Calculated properties

We ran RPBE ΔSCF on r2SCAN+rVV10 geometries on an N atom (in NH2; bonded to 2 H, and to 2 Cu of the surface) of the adsorbed product of the step NH3 → NH2* + H* (NH3 dissociates at a bond to H) on pristine Cu(110) (adsorbate coverage of 0.93 per nm²) (remark: the product may have lower forms) and found that its BE(N 1s) relative to the Fermi edge with single-line experimental calibration is 397.63 eV.
When a defect pair of a chlorine substitutional on oxygen and a germanium substitutional on aluminum in α-Al2O3 (space group R-3c) (q = -2) is calculated with DFT (r2SCAN), the average net Bader charge of 2 oxygen atoms at a distance of 5.6 Å from the defect centre is -1.67 e.
We ran DFT (r2SCAN) on cobalt in an interstitial position in HfZrO4 (space group P-1) (ordered phase of the alloy) and found that its Bader charge on Co for defect charge state q = +4 is 1.54 e, its Bader charge on Co for defect charge state q = +3 is 1.39 e, its Bader charge on Co for defect charge state q = +2 is 1.09 e, its Bader charge on Co for defect charge state q = 0 is 0.45 e and its Bader charge on Co for defect charge state q = -1 is 0.10 e.
We ran r2SCAN+rVV10//rev-vdW-DF2 on CHCF adsorbed on Ir(100) (remark: the same calculation in rev-vdW-DF2 missed its lab check) and found that its energy of adsorption (negative = exothermic) is -4.82 eV and its formation energy (gas-phase references: CH4, HF, H2) is 1.60 eV.
We ran DFT (r2SCAN) on an In atom (bonded to 6 O; 2.10 Å from the defect) at an O vacancy (charge +2; the missing O was bonded to 3 In and 1 Ga; nearest metals In at 2.1 Å, Ga at 2.4 Å, In at 2.5 Å, In at 2.7 Å and Ga at 3.3 Å) in non-crystalline In-Ga oxide of metal composition In:Ga = 3:1 (remark: such values missed their lab check, which had only other elements; a learned potential made the glass) and found that its ¹¹⁵In C_Q is 78 MHz and its EFG tensor asymmetry is 0.82.
When the band of the Si-N stretch of NH2 bonded to Si (mixed with the motion of the slab's own bonds; one mode per cell) at the reacting site after the step N-HfCl2(NH2)* + NH3 → N-HfCl(NH2)2* + HCl (earlier: HfCl4 binds at N-H and loses Cl as HCl, then NH3 replaces the grafted group's Cl with NH2, releasing HCl) on β-phase Si3N4 (0001) surface with areal densities of 6.0 NH2/nm² and 6.0 NH/nm² (slab model with a cell area of 1.5 nm²) is calculated with r2SCAN+rVV10 (remark: the product may have lower forms), the bond length averaged over the stretching bonds is 1.734 Å and the Cartesian interatomic force constant along the bond is 18.8 eV/Å².
When an iridium substitutional on zirconium in monoclinic ZrO2 (space group P2_1/c) (overall spin moment 1 μB when the defect charge is 0, 0 μB when it is -1) is calculated with DFT (r2SCAN) (remark: such barriers missed their lab check, and real ones can be far lower), the classical electron trapping barrier from configuration-coordinate potential energy curves, defect charge 0 before capture is 0.64 eV and the Marcus electron-capture barrier, q = 0 is 0.63 eV.
We ran DD-RSH-CAM on ruthenium in an interstitial position in InAlP2 (space group P-4m2) (remark: a lower state may be missing; this method missed its lab check on levels) and found that its PL FWHM (300 K, electron capture, initial charge +1) is 0.31 eV.
We ran r2SCAN with a full core hole on an O atom (neighbours Ga at 1.83 Å (which has 4 O), Ga at 2.01 Å (5 O), Ga at 2.10 Å (5 O); 2.22 Å from the defect) at an O vacancy (charge +2; the missing O was bonded to 3 Ga; nearest metals Ga at 1.8 Å, Ga at 2.5 Å, Ga at 2.5 Å, Ga at 2.5 Å and Ga at 3.1 Å) in amorphous Ga2O3 (1 eV broadening applied, energy calibrant: measured ZnO peak) (remark: such values missed their lab check; a learned potential made the glass; includes a lasting rearrangement of the glass) and found that its O K-edge onset energy (σ = 0.25 Mb) is 532.16 eV, its spectral centroid Ec of the oxygen K-edge absorption in the range 528 to 548 eV is 538.32 eV, its O K-edge XANES peak energy (peak 1 of 4) is 533.9 eV, its energy of the 2nd of 4 peaks in the O K-edge XANES is 538.2 eV, its energy of the 3rd of 4 peaks in the O K-edge XAS spectrum is 540.4 eV and its O K-edge XAS peak position (4th of 4 peaks) is 543.9 eV.
We ran r2SCAN+rVV10 on the etch step (*Ge)SiH2(OH) + H(g) → *Ge• + SiH3(OH)(g) (H• breaking the last Si-Ge back bond, from the Si side) on Ge(111) with one H bonded to every outermost Ge atom (in-plane supercell area: 1.25 nm2) and found that its zero-point energy contribution to the adsorption energy prior to reaction is 0.02 eV and its ZPE correction to the reaction energy (separated reactants → separated products) is 0.18 eV.
When gaseous InMe2(Me-amd) (name: (N,N'-dimethylacetamidinato)dimethylindium) is calculated with G0W0@ωB97X-D3(BJ)//ωB97X-D3(BJ), the negative of the energy of occupied level 1 relative to vacuum, counted from the highest, degenerate levels grouped is 7.8 eV.
We ran HSE06 (relaxed in HSE06) on O vacancy in amorphous In–Sn–O with a cation ratio In:Sn of 1:1 (per-site values, averaged) (remark: a learned potential made the glass; probably too shallow; leaves out levels buried in the valence band, so may be too shallow; some of its traps are shallow in r2SCAN, and may ionise in a larger cell) and found that its ε_def − E_CBM (occupied Kohn-Sham level), q = 0 is -1.10 eV.
We ran HSE06 on r2SCAN geometries on a Ga atom (neighbours O at 1.86, 1.88, 1.90, 1.97 and 2.00 Å; nearest metal Ga at 2.85 Å; 5.46 Å from the defect) at an O vacancy (charge +1; the missing O was bonded to 1 In and 2 Ga; nearest metals In at 2.1 Å, Ga at 2.2 Å, Ga at 2.4 Å, Ga at 2.8 Å and Ga at 2.8 Å) in non-crystalline In-Ga oxide of metal composition In:Ga = 1:5 (remark: a learned potential made the glass; this form is never the stable one in HSE06) and found that its s-like net spin within the atom's PAW radius is 0.002 electrons, its l = 1 projected spin population in the atom's PAW augmentation sphere is 0.002 electrons and its l = 2 spin population in the atom's PAW augmentation sphere is 0.001 electrons.
We ran r2SCAN on HSE06 geometries on a defect pair of a boron substitutional on carbon and a phosphorus substitutional on carbon in 4H-SiC (4H polytype, charge +1, spin 1/2, on the quasi-cubic site of C and the quasi-cubic site of C, about C1 symmetry, nucleus: P with 4 Si at 2.15 to 2.17 Å, part of the defect, 3.02 Å from the atom with the most spin) and found that its net spin within the atom's Voronoi cell is 0.082 electrons.
When the aqueous oxidation of the Si-Si bond of Si(OSiH3)(SiH3)(OH)-SiH3 (a cluster model of silicon with oxygen) by peracetic acid (stepwise oxidation mechanism, 3 additional explicit waters, etchant concentration 1 mol/L) is calculated with ωB97M-V/SMD//B3LYP-D4 (remark: this method missed its lab check; the change with temperature is unreliable), the log10 of the reaction rate per bond in 1/s from the Eyring equation at 80 °C with 1 M etchant is -0.6.
We ran hybrid DFT (HSE06) on hydrogen interstitial (H_i) in a-In-Sn-Zn-O with In:Sn:Zn = 1:1:1 (per-site values, averaged) (remark: a learned potential made the glass; not checked against measurements; in r2SCAN it would probably ionise first at some sites; a larger cell would probably lower r2SCAN's barrier at some sites) and found that its lowest saddle-point energy relative to the initial site for one H hop between metals, q = -1 is 1.00 eV.